Simulation summary

* 4H-CSi, O interstitial defect, 4H polytype, neutral: r²SCAN + T-matrix (remark: not checked against measurements; rough, as an atom is too loosely held to be harmonic; its structure depends on the supercell's size) frequency of resonant phonon scattering 2.6 THz
* beta-N₄Si₃, Se-for-N substitution, 2c (on the threefold axis) N site, charge +1: HSE06 (partly with r²SCAN force constants) + T-matrix (remark: not checked against measurements; the defect's scattering is probably a little low; a weak resonance can come from the cell's size; this method makes the pure crystal's conductivity far too high) frequency of resonant phonon scattering 3.7 THz
* wurtzite AlN, Se-for-N substitution, charge +1: HSE06 (partly with r²SCAN force constants) + T-matrix (remark: not checked against measurements; the defect's scattering is probably a little low; a weak resonance can come from the cell's size) frequency of resonant phonon scattering 3.8 THz
* zinc-blende GaAs in F-43m, B on Ga's site, neutral: PBEsol (partly with r²SCAN force constants) + T-matrix (remark: not checked against measurements) frequency of resonant phonon scattering 3.5 THz
* diamond-cubic Ge, H interstitial defect, charge +1: r²SCAN + T-matrix (remark: not checked against measurements; rough, as an atom is too loosely held to be harmonic) frequency of resonant phonon scattering 1.9 THz
* zinc-blende GeSi in F-43m, La on Ge's site, ordered model, charge -1, La relaxed off the site, like an interstitial beside a vacancy: PBEsol (partly with r²SCAN force constants) + T-matrix (remark: not checked against measurements; from a small supercell, whose images affect the defect strongly; the real, disordered material conducts heat much less well; rough, as an atom is too loosely held to be harmonic) frequency of resonant phonon scattering 0.77 THz
* C in Fd-3m, interstitial Cu, charge +1: HSE06 (partly with r²SCAN force constants) + T-matrix (remark: not checked against measurements; from a small supercell, whose images affect the defect strongly) frequency of resonant phonon scattering 3.2 THz
* BN in F-43m, W on B's site, charge +1, 2 unpaired electrons: r²SCAN + T-matrix (remark: not checked against measurements; the defect's scattering is probably a little low; a weak resonance can come from the cell's size; leaves out scattering by the defect's spin or reorientation) frequency of resonant phonon scattering 3.7 THz